DFT results

gallium phosphide GaP (space group F-43m), phosphorus recoil atom, bonded to 4 Ga, 144-atom cell at 0 K, kicked about 3° off [-1-1-1], 3° from pointing at a bonded neighbour, on a line that passes 0.1 Å from the Ga atom 2.4 Å ahead, one trajectory after a recoil of 14.3 eV | PBEsol on r2SCAN geometries (remark: not checked against measurements) | energy stored in the relaxed damage: 5.56 eV
loss of H⁺ and H2O from the neutral complex [Ti(C3H3O4)2(OH)2(H2O)] to form [Ti(C3H2O4)2(OH)(H2O)]⁻ in water, ligand, in any protonation state: malonate | LC-ωPBE-D3(BJ)/SMD//B3LYP-D4 with no outer waters and a literature proton hydration energy (remark: the same calculation in ωB97M-V/SMD missed its lab check; the method's mean absolute error on like measurements is 4.1 log units) | pKa at 25 °C: -3.4
bare Al(111), Si atom (in SiH2; bonded to 2 H, and to 2 Al of the surface) of the adsorbed product of the step SiH3* → SiH2* + H* (earlier: SiH4 dissociates at its bond to H), coverage 0.91 per nm² | RPBE ΔSCF on r2SCAN+rVV10 geometries (remark: its lab check passed, but had no case like this; the product may have lower forms) | core-level Si 2p3/2 binding energy (from the Fermi level, calibrated to one measured line): 98.91 eV
monoclinic HfO2 (space group P21/c), Ti on Hf's site next to interstitial N, net spin 0 μB at charge -1 and 1 μB at charge -2, in a metastable form at charge -2 | HSE06 + one-dimensional multiphonon theory (remark: one charge is never the lowest (negative U); one vibration describes it poorly; such values missed their lab check badly, and real capture can be far faster) | direct multiphonon capture cross-section at 300 K (electron capture at charge -1): 7.5e-18 cm² | direct multiphonon capture cross-section at 150 K (electron capture at charge -1): 1.3e-18 cm² | direct multiphonon capture cross-section at 450 K (electron capture at charge -1): 2e-17 cm² | direct multiphonon capture coefficient at 300 K (electron capture at charge -1): 7.1e-11 cm³/s | activation energy of the capture cross-section near 300 K (electron capture at charge -1): 0.06 eV
Cu (space group Fm-3m), Cu interstitial at the 60° 1/2⟨110⟩ dislocation, Burgers vector 1/2⟨110⟩, line along ⟨110⟩, glide plane (111), one defect per 7.6 Å of line | r2SCAN on PBEsol geometries (remark: this method missed its lab check; may not be converged with the cell's size) | binding energy to the dislocation (positive if they attract): 1.95 eV
non-crystalline Ga2O3, O atom (bonded to 3 Ga; 3.24 Å from the defect) at an O vacancy holding two H (charge +2; as one H on metal and a hydroxyl; the missing O was bonded to 3 Ga; nearest metals Ga at 1.7 Å, Ga at 2.1 Å, Ga at 2.9 Å, Ga at 3.3 Å and Ga at 3.4 Å) | HSE06 on r2SCAN geometries (remark: such values missed their lab check; a learned potential made the glass) | quadrupole coupling C_Q of ¹⁷O: 5.71 MHz
hexagonal La2O3 (space group P-3m1), Y on La's site next to interstitial O, charge 0, on the O site with 6 La at 2.73 Å, atom: O with 1 O at 1.46 Å, 1 Y at 2.32 Å and 3 La at 2.49 to 3.12 Å, part of the defect | r2SCAN | Bader charge of O (ground state): -0.77 e
aluminum nitride AlN, complex formed by a carbon atom occupying a nitrogen lattice site and a beryllium atom occupying an aluminum lattice site, charge +1, spin 1/2, about Cs symmetry, nucleus: Al with 4 N at 1.87 to 2.02 Å, 3.0 Å from the atom with the most spin, mean of 2 alike | r2SCAN on HSE06 geometries (remark: this charge is never the stable one; the isotropic part lacks core polarization) | isotropic ²⁷Al hyperfine coupling a: 34.1 MHz | axial ²⁷Al hyperfine coupling b (A∥ = a + 2b): 3.75 MHz
aqueous HF etching of the Ge-O bond in a Ge(GeH3)2(OH)-OGeH3 cluster modelling native germanium oxide, 3 further explicit waters, etchant at 1 mol/L, an alternative to the lowest path found, associative path | r2SCAN-D4/SMD//B3LYP-D4 (remark: this method missed its lab check) | Gibbs energy barrier at 25 °C (largest rise from the reactants or any minimum reached first): 48.4 kJ/mol
Y/H co-substituted polar orthorhombic ZrO2, Y at 6.25% of the cation sublattice and H at 3.12% of the anion sublattice, stress-free, one quasi-random Zr30Y2O62H2 cell | r2SCAN+rVV10 | density: 5.937 g/cm³ | effective polar phonon frequency: 310 cm-1
freestanding MgO thin film with (100) surfaces and 7 cation layers derived from the Fm-3m rocksalt structure, 3×3 cell, bare, doped with 1 Zn for Mg per 79 Å² cell, dopants in the second cation layer | r2SCAN on r2SCAN+rVV10 geometries (remark: not checked against measurements) | solution energy (taking up wurtzite ZnO and giving off rock-salt MgO): 0.136 eV per Zn | change on doping in the vacuum-level step (face near the dopants minus far face): 0.01 eV
amorphous 4:1:1 indium-gallium-zinc oxide, O atom (of those within 4 Å) whose 1s level changes most at an O vacancy holding one H (charge +1) | r2SCAN ΔSCF (remark: not checked against measurements; a learned potential made the glass; some sites include a lasting rearrangement of the glass) | scatter (1σ) of the core-level O 1s binding-energy shift (over 21 sites): 0.39 eV
bare GaN(10-10), ordered monolayer of the carboxylic acid C19H38O2 (R-COOH → RCOO* + H*, R = octadecyl, H* on a surface anion) | rev-vdW-DF2 (remark: this kind of calculation missed its lab check) | packing density with the lowest energy per molecule (out of 2.43, 3.04 and 4.06): 3.04 molecules/nm²
an extra H atom in amorphous W4N, mean over cells, without zero-point energy | r2SCAN (remark: not checked against measurements; a learned potential made the glass) | solution energy at the most stable site (per atom, from H2 gas): -0.23 eV
Ir(111) clean surface, reaction CoCp2 → Co(C5H5)* + C5H5* (dissociative adsorption), 1.02 nm² cell | r2SCAN+rVV10 (remark: the saddle covers only a later part of the step; the saddle may be that of another motion) | Co-C distance at the transition state (a bond that the reaction breaks, shortest of 5): 1.95 Å | Co-C distance at the transition state (a bond that the reaction breaks, longest of 5): 3.80 Å | lower bound on the transition state's imaginary frequency: 92 cm-1
(101) facet of SiO2 in the α-cristobalite phase capped with 4.9 Cl per nm², C atom (in CH3AlCl; bonded to 3 H and Al) of reacted AlMe2Cl (split into CH3AlCl2 (with Cl from the slab, on Cl) and CH3 (on Si)), coverage 0.61 per nm² | r2SCAN on r2SCAN+rVV10 geometries (remark: other products may be lower) | Bader charge of C (ground state): -0.72 e | Bader charge of C (with the core hole, counting its charge): -1.40 e | adsorbate's gain of Bader electrons with the core hole (which overstates the charge transfer): 0.12
ordered Hf0.5Zr0.5O2 (space group Pc), complex formed by an yttrium atom occupying a zirconium lattice site and a nitrogen atom occupying an oxygen lattice site, polar orthorhombic phase, Hf and Zr in alternate (001) planes, charge +1, spin 1/2, on the O site with 2 Hf and 1 Zr at a mean 2.11 Å, about C1 symmetry, nucleus: N with 1 O at 1.36 Å, 2 Hf at 2.16 to 2.23 Å and 1 Y at 2.62 Å, part of the defect and with the most spin | DD-PBE0 on HSE06 geometries | isotropic ¹⁴N hyperfine coupling a: 19.5 MHz | axial ¹⁴N hyperfine coupling b (A∥ = a + 2b): 34.4 MHz | quadrupole coupling eQVzz/h of ¹⁴N: -6.83 MHz | net spin on the atom (in its Voronoi cell): 0.663 electrons
amorphous InZnO_x (In/Zn = 1/3), O atom (bonded to 2 In and 2 Zn; 3.24 Å from the defect) at an O vacancy holding one H (charge +1; as H on metal; the missing O was bonded to 3 In and 1 Zn; nearest metals In at 2.0 Å, In at 2.3 Å, Zn at 2.6 Å, In at 2.7 Å and In at 3.6 Å) | LAK on r2SCAN geometries (remark: such values missed their lab check; a learned potential made the glass) | quadrupole coupling C_Q of ¹⁷O: -2.02 MHz
Sn adatom at a close-packed Mo(110) step | r2SCAN+rVV10 (remark: this method missed its lab check on metal adatoms; the slab's magnetism may be an artefact) | adsorption energy at the step's foot, from the free atom (negative if bound): -5.432 eV
reaction SiO* → O* + Si* on Si-terminated Mo3Si(110) precovered with 11.8 O per nm², 1.35 nm² cell | r2SCAN+rVV10//rev-vdW-DF2 (remark: the same calculation in rev-vdW-DF2 missed its lab check on clean surfaces' barriers; the surface itself rearranges; the layer rearranges into a higher form than its reference, and a lower one may exist; the layer has a lower arrangement that the search missed; the barrier may be too high, as the path starts above the reactants' lowest state; the saddle has no imaginary mode on a rigid slab) | activation barrier from the adsorbed reactant: 1.27 eV
nitrogen at the Σ5 (210)[001] symmetric tilt grain boundary in fcc gold, one solute atom per 0.76 nm² | RPBE (remark: only its sign in r2SCAN was checked against measurements) | Rice-Wang change in the work of separation per solute atom (negative if embrittling) (solute left where the cleavage finds it): -0.65 eV
hydroxylated anatase TiO2(001) surface (4.7 terminal OH/nm²), O atom (in C11H18OTi; bonded to C and Ti) of the adsorbed product of the step O-H* + O-Ti(C5Me5)(OMe)2* → (O)2Ti(C5Me5)(OMe)* + MeOH (earlier: Ti(C5Me5)(OMe)3 binds at O-H and loses OMe as MeOH), coverage 0.78 per nm² | PBEsol ΔSCF on r2SCAN+rVV10 geometries (remark: not checked against measurements; the real surface's full reconstruction is left out; the product may have lower forms) | core-level O 1s binding-energy shift (relative to O bonded to C and Ti in gaseous Ti(C5Me5)(OMe)3): 0.58 eV
wurtzite BeO (space group P63mc), Au on Be's site | r2SCAN (remark: the spin is unsure) | local moment on the Au atom (charge 0, in its PAW sphere): 0.50 μB
(0001) surface of β-Si3N4 covered by 6.0 NH2 and 6.0 NH per nm², reaction N-H* + VCl4 → N-VCl3* + HCl (first ligand exchange), 1.50 nm² cell | transition-state theory on HSE06-D3(BJ)//r2SCAN+rVV10 with a ωB97M-V cluster correction (remark: r2SCAN+rVV10 missed its lab check on barriers; a lower path may exist) | log10 of the rate constant of crossing the barrier in s⁻¹ (from the adsorbed state, 400 °C): 6.1
aqueous [Ru(SO4)2(H2O)4]²⁻, octahedral, singlet, ligand bound by 2 sulfuryl O; ligand, in any protonation state: sulfate | ωB97M-V/SMD//B3LYP-D4 with 12 explicit outer waters | total intrinsic atomic orbital charge on the outer waters: -0.32 e
Si vacancy near the SiO2/4H-SiC(1-100) interface, 2.1 Å into the 4H-SiC from interface 2, at a site bonded to 4 C | HSE06 (remark: one site in one model; this method missed its lab check) | isotropic C-13 hyperfine coupling of the atom with the most spin (charge state -1): 50.9 MHz
θ-Al2O3 (space group C2/m), complex formed by a nitrogen atom occupying an oxygen lattice site and a fluorine atom occupying an oxygen lattice site, charge -1, spin 1/2, on the O site with 3 Al at a mean 1.83 Å and the O site with 4 Al at a mean 1.93 Å, about C1 symmetry, nucleus: Al with 6 O at 1.78 to 2.04 Å, 3.23 Å from the atom with the most spin | HSE06 (remark: this charge is never the stable one) | quadrupole coupling eQVzz/h of ²⁷Al: -8.70 MHz | field-gradient asymmetry η: 0.50 | net spin on the atom (in its Voronoi cell): 0.014 electrons | net s spin on the atom (in its PAW sphere): 0.008 electrons | net p spin on the atom (in its PAW sphere): 0.006 electrons | net d spin on the atom (in its PAW sphere): 0.002 electrons
(Sc, Mo)-codoped t-Hf0.5Zr0.5O2 (P42/nmc) with dopants on 12.5% and 6.25% of cation sites, respectively, stress-free, one quasi-random Hf13Zr13Sc4Mo2O64 cell | HSE06 (remark: not checked against measurements; the tetragonal cell is distorted, and is tetragonal only on average) | computed band gap (counting any defect levels): 3.83 eV
bare monoclinic ZrO2(-111), ordered monolayer of the alcohol C10H5F17O (R-OH → RO* + H*, R = 1H,1H,2H,2H-perfluorodecyl, H* on a surface anion), 2.25 molecules per nm², 1 per cell | r2SCAN+rVV10 on rev-vdW-DF2 geometries (remark: this kind of calculation missed its lab check; such changes were mostly too negative) | change in work function on coating (the step in the vacuum level, with no band bending): -1.00 eV
the reaction SiI4* → SiI3* + I* on Mo/Si-terminated tetragonal MoSi2(110) | rev-vdW-DF2 (remark: not checked against measurements) | reaction energy (each species adsorbed separately): -0.84 eV
*CH2CN → *CHCN + *H on the Al/Ru-terminated RuAl(110) facet | RPBE//rev-vdW-DF2 | activation barrier from the adsorbed reactant: 0.87 eV
the gas-phase addition Mo((CH3)3CN)2Cl2 + H2 → MoH((CH3)3CNH)((CH3)3CN)Cl2 | ωB97M-V//ωB97X-D3(BJ) | Eckart tunneling factor at the highest transition state (100 °C): 8 | Eckart tunneling factor at the highest transition state (200 °C): 3 | Eckart tunneling factor at the highest transition state (300 °C): 2 | Eckart tunneling factor at the highest transition state (400 °C): 1.6